HSE06+D3 run on rhombohedral ordered MoSe₁.₇₅S₀.₂₅ [R3m, rhombohedral], free-standing 2D crystal, layer count 1 finished: cleaving energy = 0.34 J/m^2
DFT (LDA) run on Mg2In5Bi [Pbam], neutral In vacancy (site 1 of 3), 32-atom cell finished: DOS near EF (about ±0.4 eV) = 0.452 states/eV per atom
DFT-HSE06 run on Sn₂Ca₄N, (001)-cut slab, thickness t ≈ 7 Å (ordered-cell indices), Sr substitution at the outermost Ca sites finished: WF = 2.78 eV
DFT-HSE06 run on (110)-oriented tetragonal IrRuO₄ surface [I4₁md, tetragonal], film thickness 6.7 Å (remark: doubtful: it includes the strain energy of another functional's geometry) finished: surface energy per unit area = 2.18 J/m^2
DFT-r2SCAN run on trigonal ScAcTeO₆ [P312, trigonal] finished: formation energy per atom = -2.74 eV atom⁻¹
optB88-vdW run on (100)-oriented monoclinic AgAuPd surface [C2, monoclinic], film thickness 9.2 Å (remark: doubtful) finished: DOS near EF (about ±0.2 eV) = 0.381 states/eV per atom
DFT-PBEsol run on TaNbN [P-3m1] finished: DOS near EF (about ±0.2 eV) = 0.396 states/eV per atom, G_Hill = 127.3 GPa, isotropic Young's modulus in the Voigt–Reuss–Hill (VRH) scheme = 330.1 GPa, second-order elastic constant C11 = 459.6 GPa, second-order elastic constant C12 = 128.5 GPa, second-order elastic constant C13 = 203.4 GPa
DSH run on tetragonal CaC₄O₄ [I4₁/amd, tetragonal], neutral vacancy on the C sublattice (V(C)) (3-fold site), 36-site supercell finished: theoretical widest band gap in the vicinity of the Fermi level = 5.929 eV, theoretical E_LUMO − E_HOMO = 5.929 eV, cell spin magnetic moment = 2 Bohr magnetons, largest local magnetic moment (spin contribution) = 0.890 Bohr magnetons
rMS-RPBEl run on monoclinic InLa₈Mg₂ [C2/m, monoclinic] (remark: doubtful: it includes the strain energy of another functional's geometry) finished: formation energy per atom = -0.14 eV atom⁻¹
DFT-r2SCAN run on NbMoPt4 [Pmmm], (110) surface, 9.1 Å film finished: WF = 5.15 eV
SOGGA run on (010)-oriented orthorhombic YGe₂NbO₆ surface [Amm2, orthorhombic], film thickness 6.2 Å finished: ionisation energy = 6.25 eV
DFT-PBEsol run on rhombohedral RhCsSe₂ [R3m, rhombohedral] finished: formation energy per atom = -0.70 eV atom⁻¹
HSE12s+SOC run on monoclinic ordered Mg₀.₅Zn₂.₅Pd [C2/m, monoclinic] finished: theoretical bandgap energy = 0.00 eV
PET-OMat-S (machine-learned potential) run on monoclinic Al₈Ni₄Pt₂IrCu [C2/m, monoclinic] finished: mean atomic volume = 13.2 Å³ per atom
DFT-r2SCAN run on MoPd9Ag2 [P4/mmm], Mg substituting for Ag, 1 in 4 finished: ΔE_sub = -1.74 eV
DFT-HSE06 run on Tl3In3Ga2C6 [Pm] (remark: doubtful: it includes the strain energy of another functional's geometry) finished: ΔH_mix relative to In₃Ga₅C₆ (Pm) and Tl₅In₃C₆ (Pm) = 44.29 meV atom⁻¹
r2SCAN+SOC run on Pt8PdAl2 [C2/m] finished: formation energy per atom = -0.48 eV atom⁻¹
DFT-r2SCAN run on monoclinic Mo₂W₃Ta₂ [C2/m, monoclinic], Ti replacing Ta (Ti(Ta)), sublattice concentration 1/8 finished: ΔE_sub = 0.19 eV
DFT-r2SCAN run on AuGeTe₄, (100)-cut slab, thickness t ≈ 10 Å (ordered-cell indices), Se substitution at the outermost Te sites finished: WF = 5.59 eV
DFT-r2SCAN run on trigonal CrNaSe₂ [P-3m1, trigonal], Co replacing Cr (Co(Cr)), sublattice concentration 1/9 finished: length of lattice vector a = 3.735 angstrom, unit cell dimension c = 6.822 angstrom, average bond length at the dopant site (6 nearest neighbors) = 2.466 angstrom, volume change per atom = -0.996 %
PET-OMat-S (machine-learned potential) run on monoclinic Tl₂KBr₃ [C2/m, monoclinic], Cl replacing Br (Cl(Br)) (site 2 of 2), sublattice concentration 1/15 finished: ΔE_sub = -0.37 eV
rVV10 run on monoclinic RhTeBr [P2₁/m, monoclinic], free-standing 2D crystal, layer count 1 finished: CBM depth below vacuum = 5.52 eV
DFT-HSE06 run on monoclinic Ga₄PdSc [P2₁/m, monoclinic] finished: DOS near EF (about ±0.4 eV) = 0.224 states/eV per atom
DFT-PBEsol run on Ca6SnO8 [Fm-3m], Fe substituting for Sn, 1 in 4 finished: theoretical widest band gap in the vicinity of the Fermi level = 1.513 eV, theoretical E_LUMO − E_HOMO = 0.000 eV